Computed values

Task: estimate the Boltzmann equation in r2SCAN+U result for PtHfTiO6 [P312] (temperature: 300).
Answer: mean lattice thermal conductivity in r2SCAN+U at 300 K 11.5 W/(m K), lattice thermal conductivity in its worst direction at 300 K by the Boltzmann equation in r2SCAN+U 11.37 W/(m K), ratio of the best direction's lattice thermal conductivity to the worst's at 300 K by the Boltzmann equation in r2SCAN+U 1.05, mean width of the phonons, as a share of their frequency, at 300 K by the Boltzmann equation in r2SCAN+U 1.33 % and share of the lattice thermal conductivity that is tunnelling between modes at 300 K by the Boltzmann equation in r2SCAN+U 2.09 %

Q: What does Boltzmann equation in r2SCAN+U give for CuBe4AlO6 [R-3m] (temperature: 300)?
A: The mean lattice thermal conductivity in r2SCAN+U at 300 K is 99.2 W/(m K), the lattice thermal conductivity in its worst direction at 300 K by the Boltzmann equation in r2SCAN+U is 42.88 W/(m K), the ratio of the best direction's lattice thermal conductivity to the worst's at 300 K by the Boltzmann equation in r2SCAN+U is 2.97, the mean width of the phonons, as a share of their frequency, at 300 K by the Boltzmann equation in r2SCAN+U is 0.35 % and the share of the lattice thermal conductivity that is tunnelling between modes at 300 K by the Boltzmann equation in r2SCAN+U is 0.29 %.